Relaxed structures from a DFT study of these cases:
- an O vacancy with added N near the interface of amorphous ZrO2 on amorphous SiO2
- an O vacancy near the interface of amorphous ZrO2 on amorphous SiO2

They can include metastable forms and reference structures, such as a clean host or a free molecule. Learned potentials proposed many of the starting structures, and made any amorphous part.

A periodic cell (NO149Si35Zr40, charge +2, net moment 1 μB), relaxed in r2SCAN:
225
Lattice="11 0 0 0 11 0 0 0 24.5741" pbc="T T T"
Si 7.941 2.305 0.23
O 7.024 3.691 0.249
Zr 3.253 10.725 0.245
O 0.626 8.643 0.428
O 1.181 3.238 0.521
Zr 4.299 7.545 0.889
O 6.991 1.198 0.996
O 9.275 2.736 1.07
Zr 10.65 4.641 1.077
O 8.788 5.753 1.143
O 6.215 8.012 1.234
O 1.553 0.208 1.3
Zr 10.74 10.275 1.303
O 8.959 8.627 1.434
Zr 7.206 10.005 1.541
O 3.961 0.793 1.889
O 3.335 9.172 1.985
O 9.007 0.062 2.081
Zr 2.225 2.086 2.05
O 0.542 5.942 2.327
O 4.133 3.257 2.482
O 3.393 6.612 2.482
Zr 7.774 4.897 2.672
Zr 5.622 1.871 2.76
O 0.179 1.585 2.974
O 7.349 2.933 3.039
O 0.177 9.045 2.994
O 5.802 10.721 3.034
Zr 9.222 1.86 3.138
O 9.71 4.154 3.132
Zr 1.679 7.63 3.291
O 1.65 3.592 3.38
O 5.872 5.329 3.448
O 7.517 9.082 3.398
Zr 9.327 8.217 3.516
Zr 3.825 4.941 3.649
Zr 3.703 10.394 3.591
O 2.531 0.989 3.912
O 8.194 6.449 3.951
Zr 0.238 5.01 4.33
O 8.18 0.537 4.5
O 2.122 5.953 4.646
O 10.884 7.113 4.607
O 2.762 8.699 4.612
O 5.304 1.623 4.735
Zr 1.071 2.011 4.949
Zr 6.696 10.045 4.975
O 9.888 2.356 5.226
O 3.731 3.774 5.375
Zr 6.569 6.143 5.356
O 4.676 10.116 5.372
O 0.219 0.146 5.541
O 9.15 8.931 5.485
O 4.481 6.201 5.554
O 6.173 8.132 5.592
O 7.217 4.268 5.705
O 1.113 3.851 5.847
O 9.943 5.234 5.941
Zr 9.241 0.358 6.191
Zr 4.203 8.223 6.261
Zr 4.316 2.11 6.402
O 2.333 1.362 6.545
Zr 8.827 3.654 6.539
Zr 9.953 7.278 6.5
Zr 2.642 5.085 6.63
O 7.371 10.566 6.896
O 8.002 6.644 7.016
O 0.351 8.571 7.234
Zr 1.266 10.623 7.178
O 8.352 1.825 7.29
O 2.772 9.35 7.46
O 5.828 2.781 7.732
O 0.867 5.918 7.67
O 3.255 6.79 7.731
O 4.74 0.547 7.798
O 10.414 0.005 8.021
O 3.259 3.655 8.011
O 5.052 8.649 8.125
Zr 6.755 0.896 8.343
O 0.418 3.129 8.38
O 5.677 5.708 8.361
O 8.9 4.219 8.576
Zr 1.605 7.704 8.607
O 2.117 0.327 9.027
Zr 7.707 6.067 8.958
Zr 4.003 10.18 9.106
O 9.74 6.737 9.169
Zr 5.093 3.89 9.296
Zr 10.931 4.823 9.264
Zr 1.926 2.325 9.358
Zr 4.768 7.184 9.577
O 8.528 1.06 9.728
O 6.124 10.442 9.704
O 6.865 7.592 9.9
O 3.108 8.403 9.875
O 0.435 9.1 9.918
Zr 10.266 10.88 9.979
O 3.765 2.531 10.219
O 6.913 4.572 10.232
O 6.197 2.2 10.295
O 1.071 6.386 10.264
Zr 8.198 3.009 10.392
O 3.877 5.487 10.524
O 0.304 1.415 10.809
O 1.321 3.848 10.79
Zr 10.423 7.633 10.934
O 9.124 9.358 10.861
O 9.795 4.141 10.978
Zr 7.095 9.352 11.07
O 5.101 8.455 11.403
O 4.013 10.813 11.42
Zr 4.79 1.748 11.804
O 8.797 6.685 11.772
Zr 2.309 5.432 11.92
Zr 10.89 2.886 12.197
O 7.275 10.992 12.229
O 8.754 2.211 12.327
Si 4.222 9.457 12.32
O 2.677 2.151 12.646
N 3.433 3.348 12.556
O 0.612 7.025 12.603
O 2.893 8.838 12.976
Si 7.587 1.311 13.109
O 6.212 2.18 13.119
O 7.199 8.22 13.07
Si 8.321 7.019 13.255
O 0.896 4.32 13.433
O 3.349 6.166 13.45
O 5.202 9.836 13.597
O 0.302 1.77 13.833
O 2.194 0.009 14.011
O 9.545 7.733 14.045
Si 1.858 1.552 14.055
O 7.696 5.828 14.14
Si 0.131 7.415 14.118
Si 6.21 8.764 14.3
Si 2.257 9.446 14.348
O 8.018 0.924 14.61
O 0.821 8.786 14.589
O 9.615 4.202 14.672
Si 4.306 6.213 14.745
O 5.392 7.448 14.717
Si 0.193 4.614 14.912
O 5.015 4.754 14.871
O 0.407 6.202 15.137
O 2.65 2.295 15.209
Si 8.287 4.893 15.34
O 7.241 9.471 15.319
O 3.153 9.244 15.653
Si 7.958 10.869 15.825
O 7.171 3.868 15.914
Si 5.564 3.949 16.176
O 3.532 6.421 16.163
O 0.632 3.888 16.272
O 4.934 2.464 16.382
O 9.457 10.792 16.438
Si 3.403 2.012 16.627
O 8.788 5.819 16.562
O 3.184 0.483 17.039
O 7.079 0.342 17.093
Si 3.486 9.906 17.088
O 0.436 1.38 17.153
O 5.054 9.804 17.318
Si 0.957 2.893 17.517
O 5.058 4.761 17.502
Si 4.285 6.196 17.587
Si 10.128 0.573 17.701
O 2.569 2.895 17.699
O 5.477 7.26 17.809
Si 6.311 10.367 18.122
Si 8.931 5.763 18.174
O 2.703 9.112 18.238
O 9.215 1.708 18.443
O 10.293 6.506 18.602
O 7.152 9.057 18.592
O 8.815 4.248 18.696
O 3.216 6.498 18.762
O 10.428 10.479 18.848
O 0.238 3.323 18.901
O 7.745 6.524 18.901
Si 6.573 7.582 18.945
Si 9.677 3.03 19.276
Si 2.679 7.932 19.351
O 5.943 0.189 19.457
O 1.182 7.769 19.836
Si 10.695 7.22 19.996
Si 9.817 10.119 20.31
O 5.962 7.42 20.431
O 9.782 8.505 20.405
O 3.58 8.393 20.628
O 8.331 10.706 20.565
Si 6.883 0.39 20.758
O 9.459 2.858 20.88
O 7.02 1.975 21.005
O 10.575 6.106 21.18
Si 4.708 7.549 21.433
O 10.78 10.828 21.403
Si 8.152 2.768 21.838
O 4.027 6.148 21.876
O 6.132 10.739 22.032
O 7.64 4.238 22.273
Si 10.731 6.527 22.74
O 1.064 7.502 22.701
O 5.309 8.341 22.736
Si 0.344 0.309 22.823
O 0.93 1.835 22.762
O 2.54 4.049 22.914
O 5.119 4.097 23.07
Si 3.816 5.067 23.083
O 1.644 10.268 23.135
O 9.435 7.365 23.195
Si 6.064 9.696 23.237
O 8.346 1.973 23.261
Si 6.602 4.569 23.479
Si 1.92 2.756 23.673
Si 1.525 8.665 23.688
O 10.899 5.322 23.81
O 6.672 6.111 23.866
O 7.49 9.39 23.956
O 10.356 0.06 24.053
O 3.093 8.627 24.112
O 3.037 1.753 24.311
O 3.769 5.899 24.463
O 5.239 10.278 24.522
Zr 8.056 7.397 24.553

A periodic cell (NO149Si35Zr40, charge +2, net moment 1 μB), relaxed in r2SCAN:
225
Lattice="11 0 0 0 11 0 0 0 24.5741" pbc="T T T"
Si 8.001 2.397 0.243
O 7.077 3.775 0.231
Zr 3.279 10.756 0.256
O 0.762 8.671 0.447
O 1.248 3.279 0.54
Zr 4.372 7.591 0.907
O 7.038 1.277 0.975
O 9.329 2.832 1.103
Zr 10.699 4.679 1.095
O 8.832 5.839 1.203
Zr 10.781 10.303 1.248
O 1.583 0.269 1.329
O 6.289 8.027 1.267
O 9.038 8.723 1.396
Zr 7.266 10.091 1.51
O 3.98 0.846 1.908
O 9.085 0.162 2.032
O 3.339 9.207 1.97
Zr 2.268 2.149 2.09
O 0.613 5.983 2.322
O 4.192 3.308 2.493
O 3.463 6.673 2.501
Zr 7.836 4.974 2.738
Zr 5.69 1.934 2.775
O 0.271 1.696 3.033
O 7.417 3 3.042
O 0.217 9.114 2.969
O 5.852 10.798 2.983
Zr 9.301 1.936 3.151
O 9.772 4.225 3.177
Zr 1.718 7.695 3.236
O 1.745 3.682 3.423
Zr 9.375 8.264 3.445
O 7.592 9.163 3.354
O 5.94 5.356 3.508
Zr 3.706 10.46 3.558
Zr 3.875 4.992 3.657
O 2.617 1.089 4.011
O 8.254 6.517 4.034
O 8.231 0.612 4.444
Zr 0.296 5.079 4.351
O 10.912 7.165 4.547
O 2.71 8.808 4.597
O 2.162 6.036 4.657
O 5.428 1.72 4.759
Zr 6.73 10.119 4.915
Zr 1.15 2.094 5.023
O 9.973 2.422 5.25
O 4.726 10.181 5.253
O 3.819 3.857 5.401
Zr 6.588 6.196 5.42
O 9.284 9.045 5.407
O 4.52 6.271 5.532
O 6.213 8.198 5.512
O 0.294 0.232 5.589
O 7.362 4.363 5.845
O 1.188 3.949 5.88
O 10.086 5.343 6.067
Zr 9.259 0.419 6.156
Zr 4.221 8.354 6.199
Zr 4.451 2.203 6.442
Zr 9.927 7.371 6.411
Zr 2.722 5.204 6.599
O 2.398 1.596 6.742
Zr 8.968 3.678 6.665
O 7.404 10.61 6.816
O 8.049 6.828 7.017
Zr 1.084 10.206 7.078
O 8.423 1.836 7.303
O 0.556 8.204 7.324
O 2.951 9.712 7.275
O 3.174 7.024 7.525
O 4.872 0.545 7.613
O 5.868 2.823 7.93
O 10.091 10.523 7.91
O 3.369 3.705 8.018
O 5.128 8.793 8.015
O 1.216 5.537 8.098
O 5.736 5.88 8.225
Zr 6.792 0.903 8.305
O 0.12 2.945 8.277
O 8.864 4.318 8.629
Zr 1.919 2.216 8.724
O 1.455 0.165 8.856
Zr 7.801 6.162 8.92
Zr 1.702 7.378 8.943
Zr 3.891 10.422 9.035
Zr 5.036 4.23 9.235
O 9.832 6.603 9.285
Zr 10.856 4.632 9.357
Zr 4.92 7.457 9.447
O 3.174 8.551 9.726
O 3.534 1.419 9.793
O 5.98 10.545 9.831
O 7.888 1.565 9.885
O 6.991 7.715 9.878
Zr 10.492 10.555 9.86
O 3.63 5.855 10.031
O 0.539 8.85 9.99
O 6.834 4.808 10.235
O 1.507 3.561 10.517
O 1.007 6.207 10.674
Zr 7.979 3.236 10.84
O 9.097 9.312 10.789
O 10.876 1.114 10.947
O 5.407 2.841 10.897
O 9.886 3.863 11.103
Zr 10.338 7.575 11.129
Zr 7.052 9.42 11.186
N 4.359 3.611 11.29
O 5.097 8.283 11.451
O 3.688 10.461 11.492
Zr 2.525 5.124 11.622
Zr 4.032 1.441 11.826
Zr 0.207 2.65 12.124
O 8.872 6.583 12.105
O 7.411 10.956 12.338
Si 4.13 9.193 12.397
O 2.234 1.893 12.613
O 7.766 2.554 12.675
O 0.338 7.763 12.798
O 5.415 1.449 13.196
O 0.987 4.335 13.226
O 3.475 5.897 13.171
O 7.245 8.219 13.183
Si 7.028 1.228 13.261
O 2.916 8.577 13.264
Si 8.334 7.03 13.547
O 5.198 9.72 13.533
O 0.153 1.768 13.934
Si 1.696 1.357 14.099
O 1.955 10.793 14.125
Si 6.137 8.68 14.342
O 9.602 4.166 14.436
O 7.644 5.843 14.386
Si 0.027 7.575 14.368
O 9.42 7.766 14.504
Si 4.297 6.045 14.566
O 5.329 7.317 14.593
Si 2.29 9.301 14.594
Si 0.189 4.571 14.673
O 7.495 0.933 14.772
O 5.024 4.607 14.772
O 0.407 6.135 14.948
O 2.636 2.118 15.136
O 0.931 8.648 15.15
Si 8.347 4.721 15.341
O 6.996 9.413 15.492
O 3.39 9.322 15.768
O 7.162 3.76 15.918
O 3.435 6.3 15.929
O 0.622 3.828 16.028
Si 7.639 10.87 15.958
Si 5.547 3.895 16.143
O 4.856 2.451 16.424
O 9.175 10.897 16.484
Si 3.316 1.998 16.605
O 9.09 5.379 16.608
O 3.041 0.512 17.136
O 0.262 1.423 17.099
O 6.782 0.323 17.241
Si 3.345 9.947 17.265
Si 0.838 2.942 17.36
O 5.037 4.826 17.387
Si 4.169 6.211 17.39
O 2.444 2.939 17.594
O 5.268 7.376 17.633
Si 9.956 0.651 17.697
O 4.748 9.862 17.973
Si 8.882 5.707 18.17
O 2.35 9.071 18.173
O 7.565 6.556 18.35
Si 6.161 10.41 18.403
O 9.105 1.807 18.491
O 3.066 6.473 18.545
O 0.107 3.485 18.703
O 10.142 6.565 18.674
O 7.022 9.068 18.709
Si 6.421 7.559 18.759
O 10.297 10.548 18.829
O 8.662 4.353 19.016
Si 2.572 7.87 19.247
Si 9.639 3.114 19.308
O 5.984 0.297 19.717
O 1.164 7.625 19.919
Si 10.632 7.229 20.051
O 5.91 7.176 20.253
Si 9.837 10.181 20.339
O 3.603 8.346 20.422
O 9.809 8.571 20.459
O 8.382 10.766 20.738
Si 6.982 0.545 20.938
O 9.642 2.889 20.93
O 7.173 2.134 21.058
O 10.495 6.128 21.244
Si 4.728 7.559 21.289
O 10.91 10.877 21.343
Si 8.331 2.885 21.886
O 4.014 6.247 21.915
O 6.233 0.027 22.272
O 7.816 4.356 22.316
O 5.399 8.509 22.455
O 1.119 7.501 22.713
Si 0.438 0.336 22.784
O 1.016 1.867 22.774
Si 10.76 6.565 22.777
O 2.626 4.092 22.953
O 5.221 4.185 22.986
Si 3.896 5.126 23.09
O 1.729 10.285 23.131
Si 6.093 9.759 23.225
O 8.492 2.074 23.302
O 9.52 7.457 23.269
Si 6.689 4.653 23.449
Si 1.998 2.792 23.692
Si 1.62 8.668 23.675
O 10.922 5.349 23.836
O 6.716 6.203 23.822
O 10.426 0.058 23.989
O 7.507 9.408 23.954
O 3.195 8.628 24.069
O 3.107 1.779 24.32
O 3.891 5.916 24.501
Zr 8.092 7.447 24.568
O 5.255 10.208 24.567

A periodic cell (NO149Si35Zr40, charge +3), relaxed in r2SCAN:
225
Lattice="11 0 0 0 11 0 0 0 24.5741" pbc="T T T"
Si 7.962 2.324 0.223
O 7.04 3.705 0.236
Zr 3.254 10.727 0.262
O 0.65 8.636 0.434
O 1.189 3.255 0.545
Zr 4.303 7.535 0.918
O 7.01 1.214 0.996
O 9.288 2.76 1.081
Zr 10.659 4.664 1.087
O 8.795 5.779 1.162
O 6.216 8.014 1.239
O 1.554 0.216 1.336
Zr 10.748 10.269 1.281
O 8.97 8.646 1.422
Zr 7.214 10.017 1.527
O 3.962 0.797 1.909
O 3.321 9.165 2.016
O 9.031 0.079 2.083
Zr 2.237 2.102 2.066
O 0.558 5.958 2.36
O 4.15 3.261 2.508
O 3.391 6.599 2.523
Zr 7.778 4.913 2.68
Zr 5.643 1.876 2.75
O 0.205 1.65 3.004
O 7.362 2.948 3.042
O 0.181 9.055 2.996
O 5.806 10.727 3.037
Zr 9.236 1.878 3.132
O 9.717 4.179 3.155
Zr 1.68 7.651 3.303
O 1.71 3.635 3.422
O 7.522 9.094 3.385
O 5.868 5.33 3.472
Zr 9.325 8.224 3.483
Zr 3.706 10.408 3.601
Zr 3.808 4.933 3.68
O 2.558 1.019 3.956
O 8.193 6.465 3.97
Zr 0.241 5.035 4.354
O 8.183 0.554 4.496
O 10.874 7.137 4.609
O 2.765 8.713 4.638
O 5.346 1.631 4.737
O 2.122 5.971 4.722
Zr 1.078 2.034 4.967
Zr 6.704 10.055 4.965
O 9.888 2.375 5.246
Zr 6.56 6.151 5.353
O 4.677 10.146 5.393
O 3.736 3.774 5.462
O 9.118 8.956 5.471
O 0.216 0.161 5.55
O 4.482 6.204 5.588
O 6.161 8.145 5.583
O 7.231 4.287 5.717
O 1.112 3.867 5.886
O 9.954 5.274 5.979
Zr 9.231 0.395 6.188
Zr 4.193 8.238 6.257
Zr 4.333 2.067 6.38
Zr 8.838 3.68 6.548
Zr 9.904 7.333 6.473
O 2.314 1.382 6.587
Zr 2.643 5.089 6.66
O 7.359 10.594 6.898
O 7.978 6.655 7.06
O 0.327 8.557 7.243
Zr 1.249 10.638 7.188
O 8.333 1.857 7.297
O 2.744 9.349 7.476
O 5.784 2.812 7.732
O 0.911 5.879 7.737
O 4.717 0.571 7.84
O 3.262 6.796 7.761
O 10.394 0.01 8.021
O 5.036 8.665 8.135
O 3.24 3.611 8.196
Zr 6.744 0.928 8.332
O 0.358 3.091 8.383
O 5.679 5.68 8.412
O 8.897 4.235 8.607
Zr 1.585 7.704 8.617
O 2.142 0.355 9.042
Zr 7.731 6.084 8.999
Zr 3.965 10.178 9.114
O 9.742 6.744 9.21
Zr 1.877 2.357 9.317
Zr 5.09 3.953 9.337
Zr 10.92 4.838 9.279
Zr 4.741 7.2 9.573
O 8.474 1.069 9.729
O 6.07 10.483 9.754
O 6.858 7.648 9.875
O 3.081 8.402 9.896
O 0.382 9.114 9.922
Zr 10.21 10.895 9.977
O 6.156 2.223 10.203
O 6.934 4.577 10.285
O 1.056 6.424 10.294
Zr 8.238 3.034 10.413
O 3.871 5.488 10.502
O 0.241 1.426 10.732
O 3.666 2.633 10.727
O 1.312 3.898 10.708
O 9.816 4.126 11.014
Zr 10.412 7.662 10.978
O 9.074 9.412 10.954
Zr 7.053 9.332 11.068
O 5.085 8.398 11.423
O 3.985 10.749 11.442
Zr 5.134 1.481 11.778
O 8.755 6.705 11.751
Zr 2.263 5.456 11.885
N 3.392 2.968 12.142
O 6.995 0.171 12.169
Zr 10.967 2.838 12.207
O 8.817 2.138 12.317
Si 4.185 9.388 12.338
O 2.25 2.109 12.444
O 0.612 7.03 12.616
O 2.867 8.766 12.999
Si 7.617 1.357 13.135
O 6.306 2.332 13.135
O 7.202 8.265 13.071
Si 8.308 7.037 13.247
O 0.93 4.335 13.397
O 3.35 6.087 13.407
O 5.172 9.809 13.599
O 0.252 1.737 13.874
Si 1.83 1.503 13.983
O 9.546 7.749 14.012
O 2.176 10.959 14.004
O 7.693 5.853 14.139
Si 0.124 7.409 14.137
Si 6.182 8.74 14.313
Si 2.251 9.408 14.373
O 8.024 0.821 14.58
O 9.615 4.209 14.601
O 0.812 8.765 14.635
Si 4.301 6.16 14.71
O 5.375 7.405 14.66
O 5.032 4.718 14.833
Si 0.194 4.598 14.873
O 2.736 2.271 15.042
O 0.395 6.183 15.132
Si 8.302 4.891 15.317
O 7.203 9.425 15.352
O 3.182 9.196 15.649
Si 7.948 10.815 15.845
O 7.193 3.859 15.887
Si 5.581 3.929 16.147
O 3.527 6.381 16.121
O 0.62 3.833 16.206
O 4.96 2.439 16.329
O 9.445 10.747 16.45
Si 3.417 1.994 16.508
O 8.831 5.792 16.541
O 3.166 0.471 16.926
O 7.065 0.328 17.089
O 0.437 1.339 17.12
Si 3.472 9.902 17.078
O 5.028 9.814 17.371
Si 0.962 2.855 17.462
O 5.065 4.745 17.465
O 2.577 2.876 17.574
Si 4.288 6.181 17.55
Si 10.135 0.544 17.698
O 5.479 7.25 17.762
Si 6.305 10.367 18.144
Si 8.945 5.747 18.159
O 2.661 9.124 18.221
O 9.232 1.69 18.437
O 10.296 6.5 18.605
O 7.142 9.047 18.594
O 8.838 4.234 18.685
O 3.218 6.503 18.719
O 0.266 3.299 18.852
O 7.739 6.507 18.851
Si 6.566 7.563 18.915
O 10.443 10.461 18.851
Si 9.707 3.016 19.257
Si 2.678 7.931 19.323
O 5.97 0.201 19.476
O 1.194 7.747 19.838
Si 10.704 7.21 19.998
Si 9.838 10.11 20.317
O 5.956 7.377 20.399
O 9.798 8.497 20.418
O 3.594 8.396 20.59
O 8.355 10.701 20.582
Si 6.915 0.406 20.77
O 9.507 2.86 20.868
O 7.066 1.991 21
O 10.587 6.1 21.189
Si 4.713 7.554 21.409
O 10.815 10.822 21.4
Si 8.2 2.781 21.829
O 4.018 6.172 21.893
O 6.157 10.785 22.056
O 7.68 4.249 22.265
Si 10.75 6.534 22.741
O 1.087 7.504 22.702
O 5.322 8.371 22.695
Si 0.369 0.313 22.819
O 0.951 1.841 22.779
O 2.557 4.058 22.941
O 5.142 4.112 23.047
Si 3.836 5.077 23.088
O 9.46 7.379 23.203
Si 6.063 9.714 23.231
O 1.669 10.272 23.155
O 8.388 1.992 23.262
Si 6.627 4.577 23.456
Si 1.931 2.768 23.694
Si 1.55 8.661 23.693
O 10.913 5.339 23.828
O 6.695 6.121 23.843
O 10.372 0.059 24.043
O 7.486 9.398 23.962
O 3.115 8.623 24.132
O 3.039 1.765 24.352
O 3.807 5.893 24.484
Zr 8.06 7.407 24.533
O 5.24 10.288 24.528

A periodic cell (NO149Si35Zr40, charge +3), relaxed in r2SCAN:
225
Lattice="11 0 0 0 11 0 0 0 24.5741" pbc="T T T"
Si 7.921 2.316 0.248
Zr 3.233 10.745 0.241
O 7.023 3.72 0.305
O 0.607 8.661 0.433
O 1.158 3.265 0.526
Zr 4.273 7.552 0.878
O 6.968 1.221 1.03
O 9.261 2.743 1.076
Zr 10.635 4.675 1.064
O 8.784 5.785 1.111
O 6.183 8.045 1.228
O 1.543 0.22 1.331
Zr 10.726 10.297 1.308
O 8.925 8.647 1.424
Zr 7.174 10.022 1.531
O 3.948 0.813 1.889
Zr 2.212 2.11 2.043
O 3.305 9.175 1.991
O 8.988 0.069 2.102
O 0.514 5.976 2.333
O 4.113 3.272 2.505
O 3.361 6.617 2.484
Zr 7.732 4.913 2.603
Zr 5.604 1.891 2.777
O 0.162 1.628 2.981
O 0.147 9.064 2.997
O 5.771 10.75 3.05
Zr 9.199 1.883 3.125
O 7.329 2.965 3.068
O 9.673 4.189 3.11
Zr 1.651 7.658 3.276
O 1.645 3.63 3.398
O 5.837 5.34 3.432
O 7.47 9.09 3.391
Zr 9.29 8.237 3.488
Zr 3.662 10.414 3.581
Zr 3.78 4.962 3.655
O 2.515 1.028 3.91
O 8.15 6.46 3.904
Zr 0.176 5.043 4.314
O 8.137 0.564 4.503
O 10.842 7.145 4.601
O 2.723 8.721 4.62
O 2.068 5.98 4.657
O 5.304 1.668 4.773
Zr 1.053 2.056 4.935
Zr 6.666 10.063 4.961
O 9.844 2.391 5.213
Zr 6.524 6.193 5.297
O 3.693 3.818 5.439
O 4.641 10.147 5.362
O 4.434 6.254 5.521
O 9.113 8.977 5.458
O 0.192 0.2 5.559
O 6.129 8.168 5.617
O 7.09 4.338 5.824
O 1.045 3.893 5.867
O 9.867 5.272 5.909
Zr 9.213 0.399 6.173
Zr 4.153 8.272 6.254
Zr 4.304 2.132 6.412
O 2.328 1.4 6.519
Zr 8.758 3.693 6.505
Zr 9.922 7.338 6.476
Zr 2.558 5.139 6.602
O 7.354 10.578 6.907
O 7.977 6.725 6.994
O 0.283 8.66 7.25
Zr 1.233 10.73 7.21
O 8.296 1.863 7.273
O 2.705 9.424 7.492
O 0.768 6.003 7.661
O 3.165 6.857 7.696
O 4.728 0.545 7.771
O 5.766 2.791 7.861
O 10.373 0.113 8.054
O 3.142 3.744 8.107
O 4.977 8.721 8.143
Zr 6.729 0.882 8.309
O 5.614 5.845 8.325
O 0.452 3.167 8.491
O 8.928 4.298 8.527
Zr 1.551 7.795 8.588
Zr 7.67 6.137 8.899
O 2.105 0.446 9.06
Zr 3.944 10.27 9.139
Zr 4.929 4.131 9.201
Zr 10.875 4.901 9.234
O 9.668 6.824 9.19
Zr 1.91 2.414 9.524
Zr 4.714 7.288 9.584
O 8.428 1.158 9.746
O 6.079 10.477 9.744
O 6.852 7.665 9.877
O 3.046 8.468 9.902
O 0.361 9.203 9.94
Zr 10.217 10.978 10.002
O 6.894 4.559 10.095
O 3.973 2.313 10.212
O 0.979 6.478 10.258
Zr 8.204 3.096 10.398
O 3.742 5.591 10.454
O 6.161 2.128 10.675
O 0.248 1.525 10.818
O 1.399 3.911 10.947
Zr 10.332 7.726 10.931
O 9.043 9.465 10.909
N 5.008 2.962 10.989
O 9.797 4.185 10.956
Zr 7.026 9.356 11.099
O 3.963 10.625 11.427
O 5.073 8.304 11.475
O 8.755 6.729 11.784
Zr 2.136 5.636 11.905
O 7.087 0.08 12.264
Zr 4.915 1.334 12.306
Zr 10.848 2.942 12.317
Si 4.139 9.293 12.346
O 8.733 2.239 12.372
O 0.554 7.079 12.617
O 3.113 2.013 12.81
O 7.161 8.232 13.092
O 2.845 8.691 13.073
Si 7.653 1.289 13.214
Si 8.282 7.03 13.276
O 3.334 6.036 13.424
O 6.27 2.081 13.535
O 0.902 4.39 13.465
O 5.134 9.803 13.597
O 0.541 1.731 13.679
Si 2.107 1.52 13.982
O 7.696 5.804 14.137
O 9.494 7.763 14.064
O 2.325 10.942 14.113
Si 0.076 7.458 14.156
Si 6.159 8.737 14.33
Si 2.248 9.395 14.439
O 8.298 0.726 14.567
O 9.633 4.176 14.637
O 0.763 8.824 14.624
Si 4.281 6.135 14.734
O 5.335 7.407 14.681
O 5.021 4.698 14.867
Si 0.198 4.647 14.955
O 0.366 6.243 15.161
O 2.588 2.281 15.299
Si 8.285 4.848 15.33
O 7.208 9.424 15.34
O 3.11 9.139 15.753
Si 8.032 10.771 15.845
O 7.174 3.823 15.907
O 3.5 6.348 16.144
Si 5.562 3.91 16.191
O 0.612 3.923 16.314
O 4.907 2.445 16.446
O 8.809 5.758 16.548
O 9.483 10.659 16.546
Si 3.366 1.999 16.687
O 7.103 0.35 17.03
O 3.142 0.463 17.088
Si 3.479 9.896 17.138
O 0.393 1.393 17.158
O 5.063 9.848 17.264
Si 0.93 2.895 17.544
O 5.087 4.775 17.496
Si 4.266 6.183 17.577
Si 10.136 0.547 17.753
O 2.537 2.887 17.763
O 5.415 7.299 17.783
Si 6.32 10.395 18.075
Si 8.888 5.731 18.17
O 2.751 9.12 18.328
O 9.187 1.674 18.472
O 7.143 9.069 18.544
O 10.239 6.484 18.61
O 8.757 4.225 18.713
O 3.201 6.475 18.761
O 7.675 6.511 18.826
O 0.19 3.321 18.918
Si 6.537 7.605 18.903
O 10.487 10.495 18.92
Si 9.634 3.012 19.291
O 5.958 0.219 19.41
Si 2.667 7.899 19.383
O 1.152 7.743 19.807
Si 10.665 7.207 19.988
Si 9.806 10.109 20.34
O 5.95 7.47 20.404
O 9.757 8.494 20.407
O 8.316 10.701 20.562
Si 6.866 0.388 20.736
O 3.53 8.333 20.694
O 9.419 2.856 20.9
O 6.985 1.97 21.02
O 10.559 6.102 21.183
Si 4.718 7.53 21.442
O 10.74 10.804 21.461
Si 8.109 2.769 21.852
O 4.097 6.099 21.876
O 6.093 10.711 21.986
O 7.599 4.238 22.303
Si 10.716 6.549 22.731
O 1.038 7.54 22.69
Si 0.32 0.335 22.848
O 0.901 1.859 22.766
O 5.31 8.322 22.755
O 2.522 4.059 22.909
Si 3.809 5.056 23.095
O 5.094 4.063 23.157
O 9.411 7.376 23.183
Si 6.039 9.706 23.22
O 1.626 10.302 23.166
O 8.296 1.977 23.28
Si 6.576 4.57 23.519
Si 1.892 2.778 23.673
Si 1.505 8.688 23.69
O 10.901 5.354 23.811
O 6.634 6.114 23.903
O 7.468 9.424 23.952
O 10.336 0.11 24.086
O 3.075 8.646 24.112
O 3.002 1.776 24.329
O 3.726 5.915 24.459
Zr 8.028 7.425 24.527
O 5.216 10.31 24.5
